We ran DFT-LDA on trigonal Cd3 Mg3 Se5 Te1 in P3m1 (remark: doubtful: it includes the strain energy of another functional's geometry) and found that its formation energy per atom is -0.81 eV/atom.

We ran GGA-PBEsol on tetragonal Ag2 Sn1 Zn1 in I-4m2 and found that its formation energy per atom is 0.02 eV/atom.

We ran GGA-PBEsol on PdAg2Br6 in P-31m and found that its formation energy per atom is -0.41 eV/atom.

When monoclinic Br1 I2 K1 Sn1 in P21/m is calculated with DFT-LDA, the formation energy per atom is -1.29 eV/atom.

We ran vdW-DF3-opt1 on monoclinic Ge2 S2 Se1 Te1 in Cm and found that its formation energy per atom is -0.19 eV/atom.

When BaAuMg2Si in I4mm is calculated with HSE, the formation energy per atom is -0.50 eV/atom.

We ran HSE on trigonal As1 Ga1 N3 Sb3 in P3m1 and found that its formation energy per atom is 0.43 eV/atom.

When monoclinic Cs4 H4 S1 Se2 Te1 in Cm is calculated with rMS-RPBEl (remark: doubtful: it relaxed to a cell whose proportions differ from the given one's by over 8%), the formation energy per atom is -0.71 eV/atom.

We ran PET-MAD-S 1.6 (machine-learned potential) on Al2Nb4MoW5 in Cm and found that its formation energy per atom is 0.01 eV/atom.

We ran GGA-PBEsol on tetragonal Ag2 Al1 Ba1 Mg1 in I-4m2 and found that its formation energy per atom is -0.22 eV/atom.

When tetragonal Hf1 Sn1 Ti1 in I4mm is calculated with HSE, the formation energy per atom is -0.33 eV/atom.

When tetragonal Au1 Y2 Zn1 in P4/mmm is calculated with HSE, the formation energy per atom is -0.66 eV/atom.

When trigonal Cu1 La1 Mg1 P2 in P3m1 is calculated with HSE (remark: doubtful: it includes the strain energy of another functional's geometry), the formation energy per atom is -1.06 eV/atom.

When Ba2Mg2P2O in I4/mmm is calculated with HSE, the formation energy per atom is -1.51 eV/atom.

We ran r²SCAN on rhombohedral B5 In2 Sb7 in R3m and found that its formation energy per atom is 0.31 eV/atom.

When cubic Al1 O6 Ru1 Sr2 in Fm-3m is calculated with SCAN+rVV10 (remark: not the ground state), the formation energy per atom is -2.74 eV/atom.

We ran GGA-PBEsol on trigonal Se1 Sn1 Zn1 in P3m1 and found that its formation energy per atom is -0.21 eV/atom.

We ran PBEsol+D3 on orthorhombic C1 Ge3 Si2 Sn2 in Cmm2 and found that its formation energy per atom is 0.32 eV/atom.

When tetragonal Al1 Ir1 Rh1 Ta1 in I-4m2 is calculated with r²SCAN, the formation energy per atom is -0.84 eV/atom.

We ran GGA-PBEsol on rhombohedral ordered Hg0.6Zn0.4S in R3m and found that its formation energy per atom is -0.42 eV/atom.

We ran rev-vdW-DF2 on hexagonal Al1 Ti1 W1 in P63/mmc (remark: doubtful: it includes the strain energy of another functional's geometry) and found that its formation energy per atom is -0.19 eV/atom.

When tetragonal Ag1 Cu1 Sn1 in I4/mmm is calculated with r²SCAN (remark: doubtful: it includes the strain energy of another functional's geometry), the formation energy per atom is 0.09 eV/atom.

When TiZrTa2Si2 in I4mm is calculated with TM, the formation energy per atom is -0.69 eV/atom.

We ran GGA-PBEsol on NaBiTi2O6 in P4mm and found that its formation energy per atom is -2.52 eV/atom.

We ran MACE-MPA-0 (machine-learned potential) on Mg2TiAl in P4/mmm and found that its formation energy per atom is -0.06 eV/atom.

When monoclinic In2 S1 Sb2 Se1 Te4 in Cm is calculated with r2SCAN+D3(BJ), the formation energy per atom is -0.37 eV/atom.

When CsRb4I4Cl in Immm is calculated with HSE, the formation energy per atom is -1.78 eV/atom.

We ran HSE on hexagonal B1 Ni2 Rh3 Ti3 in P-62m and found that its formation energy per atom is -0.85 eV/atom.

We ran r²SCAN on trigonal Cu2 Mo1 Ti3 in P-3m1 and found that its formation energy per atom is -0.09 eV/atom.

We ran DFT-LDA on monoclinic Ga6 S1 Se5 in Cm and found that its formation energy per atom is -0.57 eV/atom.

When orthorhombic Co1 Fe1 Ge4 Mn2 Y2 in C222 is calculated with MACE-MPA-0 (machine-learned potential), the formation energy per atom is -0.53 eV/atom.

When Ca2SnGeP4 in I-4 is calculated with PET-MAD-S 1.6 (machine-learned potential), the formation energy per atom is -0.63 eV/atom.